PBEsol ΔSCF on r²SCAN+rVV10 geometries run on hydroxylated α-Al2O3(0001), with 15.3 bridging OH per nm², Mg atom (bonded to 3 O of the surface) of the adsorbed product of the step O-H* + O-Mg(C5H5)* → (O)2Mg* + CpH (earlier: MgCp2 binds at O-H and loses Cp as CpH), coverage 0.73 per nm² (remark: not checked against measurements; the product may have lower forms) finished: core-level Mg 2p3/2 binding-energy shift (relative to Mg bonded to 10 C in gaseous MgCp2) = -2.66 eV